Simulation summary

formula, space group, case, functional, calculated bandgap [eV], experimental value
InBiSi2O7, C2, -, HSE, 4.64, -
PbRb₂Te₂, "Ibam, #72", biaxially strained by +1.5% in the (001) plane, ωB97X, 5.39, -
ordered In₀.₂Ga₀.₈P₀.₂Sb₀.₈, "I4̄, #82", using the InAl₄PSb₄ cell parameters, PBEsol+SOC, 0.00, -
CS2, P42/mnm, at 6 GPa, evGW0@r2SCAN, 3.73, -
HfO₂, "P3₁21, #152", -, GW (G0W0@PBE), 6.24, "HfO2 (phase not stated): band gap = 5.6 eV (approximate, gate dielectric)"
BMn, "Cmcm, #63", biaxially strained by +3% in the (001) plane, DFT-LDA, 0.00, "unstrained BMn (Pnma): band gap = 0 eV (a metal, no gap)"
LiPtRhSc, "F4̄3m, #216", using the MgScRhPt cell parameters, HSE, 0.00, -
TeW₂, "C2/m, #12", -, r²SCAN, 0.00, -
Zr2PbC, P63/mmc, -, HSE, 0.00, -
BaSr2S3, C2/m, -, revPBE0, 4.08, -
AgGe₂Sc, "P4/nmm, #129", -, BEEF-vdW, 0.00, -
ZnSc2GeN4, I-42m, -, r²SCAN, 2.50, -